Ga4NAs2Sb in I-42m, at 1.5 GPa / MACE-MPA-0 (machine-learned potential) / softest optical mode frequency at q = 0 (negative if unstable) 73.39 1/cm